Q: What does optB88-vdW give for the (0001) surface of MnIr2Al4 (R-3m) (6.7 Å film) (remark: doubtful)?
A: The net magnetic moment is 0.4 μB per atom.

Task: estimate the PET-OMat-S (machine-learned potential) result for a (100)-oriented surface of tetragonal Fe₃PtNi₃ (I4mm, no. 107) (3.8 Å thick film) (remark: doubtful: the cell's symmetry or starting geometry may have kept it from a lower structure).
Answer: surface energy 2.2 J/m²

Task: estimate the mBEEF result for tetragonal Au₄Zn₃In (P4/mmm, no. 123).
Answer: density of states within about 0.4 eV of the Fermi level 0.233 states/eV per atom

Q: What does PBEsol give for a (110)-oriented surface of monoclinic Ag₂PbBr₄ (C2/m, no. 12) (12.7 Å thick film)?
A: The electron affinity is 3.6 eV.

Q: What does LDA give for a neutral As interstitial (Asᵢ) in monoclinic In₄GaAs₃Sb₂ (Cm, no. 8) (relative to the pure elements, supercell of 30 atoms) (remark: doubtful: it includes the strain energy of another functional's geometry)?
A: The formation energy is 2.2 eV.

Q: What does PET-OMat-S (machine-learned potential) give for orthorhombic Sc₄PAsBi₂ (Imma, no. 74)?
A: The volume is 23 Å³ per atom.

Q: What does sX-LDA give for Mg2SbAs3 (Cmc21)?
A: The calculated band gap is 0.8 eV.

Task: estimate the HSE06 result for Mo on the Cu site (MoCu) in tetragonal cupric oxide (CuO) (P4₂/mmc, no. 131) (1 in every 16 substituted) (remark: doubtful: the cells may be in different spin or electronic states, so their differences needn't come from the stated change).
Answer: net spin moment of the cell 2.996 μB

Task: estimate the r2SCAN result for Ca on the Sr site (CaSr) in tetragonal Sr₂PtNSb (P4/mmm, no. 123) (1 in every 12 substituted).
Answer: substitution energy 0.2 eV

Q: What does r2SCAN give for a thin film exposing the (010) face of Ir₂MnTe₆ (film thickness ~8 Å, plane indexed on the ordered lattice, Rh replacing the outermost Ir atoms)?
A: The net magnetic moment is 0.3 μB per atom.

Q: What does HSE06 give for tetragonal PdCo₂Ge₂ (P4/mbm, no. 127)?
A: The calculated band gap is 0.0 eV.

Q: What does r2SCAN give for orthorhombic Ni₅Ga₃ (Cmmm, no. 65)?
A: The density of states within about 0.4 eV of the Fermi level is 0.452 states/eV per atom.

Q: What does MS-PBEl give for Nb4V3MoCr16 (P-43m) (remark: doubtful: it includes the strain energy of another functional's geometry)?
A: The formation energy is 0.1 eV per atom.

Task: estimate the r2SCAN result for a neutral La antisite on the Mg site (LaMg) in tetragonal MgLaPtGe₂ (I-4m2, no. 119) (25-atom simulation cell).
Answer: density of states within about 0.4 eV of the Fermi level 0.277 states/eV per atom

Q: What does OFR2 give for monoclinic HfTaVSi₆ (P2, no. 3)?
A: The density of states within about 0.4 eV of the Fermi level is 0.291 states/eV per atom.

Task: estimate the HSE06 result for a (10-10)-oriented surface of rhombohedral Sc₃O (R-3c, no. 167) (6.4 Å thick film) (remark: doubtful: it includes the strain energy of another functional's geometry).
Answer: surface energy 1.2 J/m²